We ran r2SCAN ΔSCF on r2SCAN+rVV10 geometries on a surface Co atom (bonded to 9 Co, and to F of the adsorbate; level with the adsorbate-free surface's top heavy atom; one of 6 alike) beside reacted SF4 (split into F2S (on Co) and 2 × F (on Co)) on bare Co(0001) (coverage 1.19 per nm²) (remark: its lab check passed, but had no case like this; its calibration, in a metal, may not carry over; other products may be lower; about the mean of a spin-split line) and found that its Co 2p3/2 binding energy (referenced to the Fermi level, calibrated to one measured line) is 778.36 eV.